DFT results

We ran r2SCAN-D4//ωB97X-D3(BJ) on the gas-phase DEA channel Fe(CO)3 + e⁻ → Fe(CO)2⁻ + CO (remark: not checked against measurements; a ground state's spin is unsure) and found that its thermochemical threshold E_th(0 K) is 0.96 eV.

We ran PBEsol ΔSCF on r2SCAN+rVV10 geometries on a surface Al atom (bonded to 6 O; 0.7 Å below the adsorbate-free surface's top heavy atom) beside reacted HCOOH (split into CHO2 (on Al) and H (on O)) on clean (0001)-oriented α-Al2O3 surface (adsorbed at a surface density of 0.73 × 10¹⁴ per cm²) (remark: its calibration, in a metal, may not carry over; other products may be lower) and found that its Al 2p3/2 core-level binding energy (CLBE, from the surface's pre-adsorption vacuum level, aligned to one measured peak) is 78.56 eV.